Task: estimate the LDA result for ScIrAl2 (Cmcm, No. 63).
Answer: N(E) within ~0.2 eV of EF 0.590 states/eV per atom

Q: What does r2SCAN give for the (11-20) facet of Sr2CuGa (R3m, No. 160) (8.7 Å thin film)?
A: The N(E) within ~0.2 eV of EF is 0.802 states/eV per atom.

Task: estimate the PBEsol result for the (11-20) facet of MnRh3Ga2 (P-3m1, No. 164) (4.2 Å thin film).
Answer: N(E) within ~0.2 eV of EF 0.780 states/eV per atom, spin polarisation near the Fermi level 22.12 % and highest spin magnetic moment among all atomic sites 3.650 Bohr magnetons

Q: What does r2SCAN give for the (110) surface of Zr2NbPd (P4/mmm) (4.7 Å film) (remark: doubtful)?
A: The N(E) within ~0.2 eV of EF is 1.221 states/eV per atom.

Task: estimate the HSE06 result for the (010) facet of Sc3Ru2Co (Cmmm, No. 65) (6.6 Å thin film).
Answer: N(E) within ~0.2 eV of EF 0.654 states/eV per atom

Q: What does WC give for RuAl6Si2 (P-62m, No. 189)?
A: The N(E) within ~0.2 eV of EF is 0.296 states/eV per atom.

Q: What does rMS-RPBEl give for the (010) facet of PtAg (Pmmn, No. 59) (11.8 Å thin film) (remark: doubtful: the cells may differ in a second way, such as a distortion that only some of them made, so their differences needn't come from the stated change)?
A: The N(E) within ~0.2 eV of EF is 0.565 states/eV per atom.

Task: estimate the r2SCAN+D3(BJ) result for the (001) facet of Sc6Ag5Sn (Immm, No. 71) (7.2 Å thin film).
Answer: N(E) within ~0.2 eV of EF 0.965 states/eV per atom

Q: What does r2SCAN give for the (100) facet of YIrZn (Cmcm, No. 63) (6.2 Å thin film)?
A: The N(E) within ~0.2 eV of EF is 0.434 states/eV per atom.

Q: What does r2SCAN give for the (010) facet of HfTi2VO8 (Immm, No. 71) (9.8 Å thin film)?
A: The N(E) within ~0.2 eV of EF is 0.146 states/eV per atom, the spin polarisation near the Fermi level is 99.92 % and the highest spin magnetic moment among all atomic sites is 1.549 Bohr magnetons.

Task: estimate the HSE06 result for a (101) film of Ca4PtAu (about 12 Å thick ({111} on the underlying cubic axes)).
Answer: N(E) within ~0.2 eV of EF 0.290 states/eV per atom

Q: What does HSE06 give for Sc3HfCu2 (P4/mmm)?
A: The N(E) within ~0.2 eV of EF is 0.663 states/eV per atom.